Calculated properties

At the HSE06 level, rhombohedral B<sub>5</sub>P<sub>2</sub>AsSb<sub>2</sub> in R3m, no. 160 (remark: doubtful: it includes the strain energy of another functional's geometry) shows a formation enthalpy of 0.04 eV per atom.

According to r²SCAN, the neutral point defect V<sub>Cs</sub> (next to 6 H) in trigonal Cs<sub>3</sub>H<sub>2</sub>F in P-3m1, no. 164 (periodic cell with 24 atoms) has a total magnetic moment per cell of 1 μB and a max. atomic spin moment m<sub>s</sub> of 0.153 μB.

At the r2SCAN+D4 level, a (100) slab of tetragonal LaInO (lanthanum indium oxide) in P4/nmm, no. 129 (8.1 Å thick film) shows a surface energy of 0.78 J/m^2.

According to r2SCAN+D3(BJ)+SOC, La substituting for Nb in Nb2AlC MAX phase in P63/mmc (1 in 16) has a N(E) within ~0.4 eV of E<sub>F</sub> of 0.362 states/eV per atom.

According to r²SCAN, Hf substituting for Ca in Ca2Rh3CuSb4 in C222 (1 in 6) has a lattice constant a of 6.321 Å, a b lattice parameter of 6.294 Å, a unit cell dimension c of 10.72 Å, a ⟨d⟩ from the doped site to its 18 NNs of 3.532 Å and an atomic volume change ΔΩ/Ω<sub>0</sub> of -0.408 %.

At the vdW-DF-cx level, the point defect Cs<sub>Ba</sub> in monoclinic BaW<sub>2</sub>O<sub>6</sub> (barium tungsten oxide) in C2/m, no. 12 (1 of 4 replaced) (remark: doubtful: it includes the strain energy of another functional's geometry) shows a ΔE<sub>sub</sub> of 4.21 eV.

According to HSE06, BaSn2Te3 in C2/c has a formation enthalpy of -0.81 eV per atom.

According to r2SCAN+D3(BJ)-ATM, cubic Se in Pm-3m, no. 221 has a N(E) within ~0.2 eV of E<sub>F</sub> of 0.471 states/eV per atom and an average v<sub>F</sub> of 16.48 10⁵ m/s.

At the MACE-MPA-0+D3(BJ) (machine-learned potential) level, rhombohedral CaMgP<sub>2</sub>Te<sub>6</sub> in R3, no. 146 shows a formation enthalpy of -0.41 eV per atom.

According to r²SCAN, a neutral Hf-on-Zr antisite (site 2 of 3) in Hf4Zr3C2N5 in P1 (42-atom cell, from the pure elements) has an E<sub>f</sub> of -0.04 eV.

According to HSE06, tetragonal CuHg<sub>2</sub>GaSe<sub>4</sub> (copper mercury gallium selenide) in I-4, no. 82 has a computed widest gap in the density of states around E<sub>F</sub> of 0.447 eV and a computed energy separation between the highest filled and lowest empty states of 0.447 eV.

According to HSE06, a (100) slab of AgNiO<sub>2</sub> (silver nickel oxide) (slab thickness of about 10 Å, surface indexed in the ordered cell) has a max. atomic spin moment m<sub>s</sub> of 0.897 μB.